formula, space group, theory, remark, excess enthalpy over a mechanical mixture of I4/mmm FePd2Cu and I4/mmm FePd2Pt [meV atom⁻¹]
Fe2Pd4CuPt, Cmmm, vdW-DF-cx, doubtful: it includes the strain energy of another functional's geometry, 3.694